Computed values

crystal	space group	method	result
tetragonal Ba2ScO3Cl	P4/nmm, no. 129	LMBJ	reciprocal of the direction-averaged inverse hole effective mass 2.598 m_e
tetragonal KHCl2	I4/mcm, no. 140	r2SCAN meta-GGA	volume 23.5 Å^3/atom